[HSE] ferroelectric orthorhombic hafnium oxide, Sc substituting for Hf (Sc_Hf), charge 0, spin 1/2, about C1 symmetry, nucleus: Hf with 7 O at 2.03 to 2.24 Å, 2.24 Å from the atom with the most spin (remark: a lower, rearranged state exists; the electron may be partly the host's own; the isotropic part lacks core polarization): ¹⁷⁷Hf isotropic hyperfine parameter a_iso = -15.4 MHz, dipolar ¹⁷⁷Hf hyperfine coupling constant T (A∥ = a_iso + 2T) = 0.32 MHz